Computed values

formula & space group & case & functional & remark & result & experimental value \\
\hline
IrAl7 & Pmmm, orthorhombic & - & r2SCAN+SOC & - & density of electronic states g(E) within roughly 0.2 eV on either side of the Fermi level 0.272 states/eV per atom & - \\
ScPtGa & P-6m2 & - & DFT (PBEsol) & - & lowest ω_opt(Γ) (< 0 if imaginary) 103.4 1/cm; phonon contribution to the basal-plane electrical resistivity at 300 K 67.62 μΩ cm; phonon-limited electrical resistivity ρc at 300 K 28.53 μΩ cm; electron-phonon coupling constant λ 0.956; mean free path of electrons at 300 K 2.911 nm & - \\
CdSiPSb & I2_12_12_1, orthorhombic & - & DFT-LDA & - & electron effective mass m* 0.10 m_e & - \\
CoPt2 & Immm, orthorhombic & - & hybrid DFT (HSE06) & doubtful: the run may have ended in a false, metastable or unconverged electronic or spin state & density of electronic states g(E) within roughly 0.2 eV on either side of the Fermi level 0.502 states/eV per atom; spin polarisation of the electronic states near the Fermi level -35.64 %; highest spin moment of any atom 2.445 μ_B & - \\
Hg5Sn3Se8 & R-3m, rhombohedral & - & DFT (r2SCAN) & without LO-TO splitting & ω_max(Γ) 150 1/cm & - \\
Al2In2PAs3 & C2/m, monoclinic & biaxially strained by +3.6% in the (001) plane & hybrid DFT (HSE06) & - & mean atomic volume 20.9 Å3/atom & - \\
Ag2MgGeS2Se2 & Fmm2, orthorhombic & - & DFT (PBEsol) & - & θD from the mean sound velocity 212.9 K & - \\
VMo4 & R-3m, rhombohedral & - & r2SCAN+SOC & - & density of electronic states g(E) within roughly 0.2 eV on either side of the Fermi level 0.501 states/eV per atom & - \\
Pt3Pd & I4/mmm & +1.5% biaxial strain in the (001) plane & PET-OMAD-S (machine-learned potential) & without LO-TO splitting & ω_max(Γ) 209 1/cm & - \\
Ti3Fe & Immm, orthorhombic & - & hybrid DFT (HSE06) & - & mean atomic volume 14.8 Å3/atom & - \\
Rh5Sb3 & Cmmm, orthorhombic & - & hybrid DFT (HSE06) & - & heat of formation -0.45 eV per atom & - \\
SrCaNCl & P-6m2 & - & PET-MAD-S 1.6 (machine-learned potential) & without LO-TO splitting & ω_max(Γ) 484 1/cm & - \\
FePdCu2 & P4mm & -2% uniaxial strain along [100] & DFT-LDA & - & total magnetic moment per atom 0.73 μ_B/atom & - \\
K2Al2Se3Te & C2, monoclinic & lattice fixed to that of Ag2Al2Se3Te & DFT (PBEsol) & - & lowest ω_opt(Γ) (< 0 if imaginary) -31.92 1/cm; ε∞ (isotropic average) 5.884; static refractive index n(0) averaged over directions 2.426 & - \\
HfPdNi2Ge2 & P4mm, tetragonal & - & WC & - & density of electronic states g(E) within roughly 0.2 eV on either side of the Fermi level 1.027 states/eV per atom & - \\
HP-clinoenstatite MgSiO3 & - & biaxially strained by -1.5% in the (001) plane & SCAN0 & - & calculated band gap 7.87 eV & unstrained MgSiO3 (enstatite, Pbca): band gap 8.8 eV (300 K, normal-incidence specular reflectance) \\